Simulation summary

Formula & System & Functional & Remark & Result \\
\hline
gas-phase dissociative ionization e⁻ + InH2(iPr) → InH(iPr)⁺ + H + 2 e⁻ & - & PBE0-D3(BJ)//ωB97X-D3(BJ) & not checked against measurements & thermodynamic threshold energy at 0 K 8.87 eV \\
In at the coincidence interface of Cu(111) with Ru(0001) & one solute atom per 0.72 nm², matched at 13:12 surface cells, rotated by 16.1°, Ru strained by -2.7% and -2.7% & DFT (PBEsol) & the same calculation in r2SCAN missed its lab check; an idealized interface, with no sites tried inside the Ru; the conductor would break within itself first & ΔW_sep per solute atom (Rice-Wang), solute on the Ru fracture surface, negative for embrittlement -0.75 eV \\